Simulation summary

* LaYCu4O8 (space group I-4): HSE06 net magnetization 0.14 μ_B/atom
* Ti4SiBi2, (101) film, about 9 Å thick (on the ordered crystal's own axes), with Sc for the outermost Ti: PBEsol net magnetization 0.12 μ_B/atom
* Fe4Zn3, film, in (001) orientation,, about 10 Å thick ({100} on the underlying cubic axes): PBEsol+SOC net magnetization 1.04 μ_B/atom
* Fe3Co8NiPd (space group Cm): r2SCAN net magnetization 1.82 μ_B/atom
* Pd4Co3NiGe4 (space group I-42m): MS-PBEl net magnetization 0.18 μ_B/atom
* MnSi2, film, in (001) orientation,, about 15 Å thick: LDA net magnetization 0.14 μ_B/atom
* CoNi2Zn (space group I4/mmm), (100) surface, 7.1 Å film: PBEsol net magnetization 0.63 μ_B/atom
* Ir3Co4 (space group I4/mmm): r2SCAN net magnetization 1.29 μ_B/atom
* InCdTiCl6 (space group P312), (11-20) surface plane, 9.9 Å film: PBEsol net magnetization 0.11 μ_B/atom
* Sr2Pd2Ga, film, in (100) orientation,, about 10 Å thick (on the ordered crystal's own axes), with Eu for the outermost Sr: HSE06 net magnetization 1.44 μ_B/atom
* MnTeMoO6 (space group P21212), 2D sheet, 1 layer: r2SCAN (remark: not the ground state) net magnetization 0.56 μ_B/atom
* FeCo3Ge (space group Cmcm), (001) surface, 5.9 Å film: PBEsol net magnetization 1.35 μ_B/atom
* Y2O3, film, in (001) orientation,, about 13 Å thick, with Gd for the outermost Y: PBEsol+SOC net magnetization 0.70 μ_B/atom
* TaMn2B4 (space group Immm), (010) surface plane, 7.8 Å film: LDA net magnetization 0.51 μ_B/atom
* TbRh2B2C (space group I4/mmm), (100) surface plane, 5.6 Å film: PBEsol net magnetization 0.99 μ_B/atom
* EuHfS3 (space group Pnma): PBEsol net magnetization 1.38 μ_B/atom
* Zr5Fe4Rh (space group P4/mmm), (110) surface plane, 4.5 Å film: r2SCAN net magnetization 0.43 μ_B/atom
* IrCoNiAl3 (space group Amm2), (010) surface plane, 8.2 Å film: HSE06 net magnetization 0.26 μ_B/atom
* CoMn (space group Pm-3m): r2SCAN net magnetization 2.03 μ_B/atom
* Mn3Pt2Ni5 (space group Pmmm): PBEsol net magnetization 1.26 μ_B/atom
* TiAu2Cu (space group P4/mmm), (110) surface plane, 8.4 Å film: LDA net magnetization 0.14 μ_B/atom
* VPt3S3Se5 (space group Cm): r²SCAN+D3(BJ) net magnetization 0.10 μ_B/atom
* Hf2VS3Se3 (space group Cm), 2D sheet, 1 layer: rVV10 net magnetization 0.12 μ_B/atom
* ScCoPtGa (space group F-43m), (110) surface plane, 4.3 Å film: PBEsol net magnetization 0.00 μ_B/atom
* CrPdAg2 (space group P4/mmm): HSE06 net magnetization 1.15 μ_B/atom
* SrMn2F6 (space group C2/m), (010) surface plane, 6.1 Å film: HSEsol (remark: not the ground state) net magnetization 1.11 μ_B/atom
* FeCo4Ni7 (space group P-1): PBEsol net magnetization 1.14 μ_B/atom
* ScAu, film, in (110) orientation,, about 14 Å thick, with Mn for the outermost Sc: r2SCAN net magnetization 0.77 μ_B/atom
* MnPdGa2 (space group P4/mmm): PBEsol net magnetization 0.52 μ_B/atom
* MnCo2Se6 (space group C2/m), 2D sheet, 2 layers: HISS (remark: doubtful: the cells may be in different spin or electronic states, so their differences needn't come from the stated change) net magnetization 0.23 μ_B/atom
* CsNiBr3 (space group P63/mmc), (11-20) surface plane, 14.8 Å film: HSE06 net magnetization 0.40 μ_B/atom
* VCo3 (space group P63/mmc), (0001) surface plane, 18.0 Å film: PBEsol (remark: doubtful) net magnetization 0.24 μ_B/atom